{"formula": "amorphous SiO2 surface with an OH density of 4.1 nm⁻²", "case": "reaction O-[C3H9Si]* + MoO2Cl2 → O-MoOCl2(O[C3H9Si])* at a full inhibitor layer of (diethylamino)trimethylsilane (bound by SiMe3(NEt2) + H* → SiC3H9* + C4H11N; 2.8 per nm²), 1.45 nm² cell, gas at 10 Pa", "xc": "transition-state theory on rev-vdW-DF2//r²SCAN+rVV10", "remark": "not checked against measurements; one patch of a glass that a learned potential made; the slab has a lower form; with estimated vibrations", "log k (base 10, k in s⁻¹) for the surface reaction from the adsorbed state at 400 °C": 0.4}